the gas-phase oxidative addition Rh(acac) + NH3 → RhH(acac)(NH2), acac: acetylacetonate by ωB97X-D3(BJ) (remark: a ground state's spin is unsure) → entropy change from separated reactants to the transition state on the singlet potential energy surface at 298 K and 1 bar -160.6 J/(mol K), zero-point vibrational energy contribution to the enthalpy of activation from separated reactants along the singlet path -0.9 kJ mol⁻¹
LuCoC₂ (space group Amm2), r²SCAN geometry, a < b < c setting by DFT-PBEsol → mean Fermi velocity vF 2.90 ×10⁵ m/s
reaction MoCp2Cl* + Al(CH3)3Cl* → Mo(CH3)Cp2Cl* + Al(CH3)2Cl* on Mo(110) by RPBE//rev-vdW-DF2 (remark: this method puts whole depositions too far uphill; a pose with a barely broken bond is lower) → reaction energy E_rxn, non-interacting separate adsorbates -0.38 eV
a-SiCN:H with 39 at.% H (modeled as Si₃₆N₂₂C₂₈H₅₄), reaction Si-N + CH3OH → Si-OCH3 + H-N of one molecule with one Si-N bond, at one Si–N bond (1.75 Å) chosen for its low-lying transition state, where the attacked Si has 1 H and 3 N neighbors and the leaving N has 3 Si, at 113° and 122° to the bond by rev-vdW-DF2 on r2SCAN+rVV10 geometries (remark: not checked against measurements; the glass is a bond-switching model) → reactant complex energy with respect to the isolated molecule and the empty glass -0.59 eV